Crystal; Case; Functional; ⟨Q_Bader⟩ for added S bound to 3 Al at an fcc site [e]; Average distance between an added S atom in an fcc hollow and its 3 bonded Al neighbors [angstrom]
clean Al(111) surface after uptake of 4.8 S atoms/nm²; in-plane supercell area: 0.83 nm2; r2SCAN+rVV10; -1.63; 2.341